Calculated properties

1. monoclinic HfO2(-111), initially bare, with O replaced by 2 Br at 3.1 per nm², recoil ejection of HfBr from the surface, kick along the outward normal to the group HfBr as a whole with ligands that it shared with its neighbours, which has 4 Hf-O, 1 Hf-Br and 1 Br-Hf bonds to the surface and whose Hf lies 2.50 Å below the highest atom, 1.31 nm² cell at 0 K, one trajectory after a recoil of 27.44 eV, the departing fragment being the kicked atoms with any ligands that hung on them, less any that have broken away: r2SCAN molecular dynamics F_max, restoring force on the departing fragment 6.57 eV/Å, upward displacement of the departing fragment at the peak retarding force 0.84 Å